Computed values

Task: estimate the r2SCAN result for F_i in Hf2V2C3 (No. 12).
Answer: binding energy of one added F atom 2.68 eV, volume that one added F atom takes up 8.8 Å³ and change of the cell's net moment with one F atom added 0.00 μB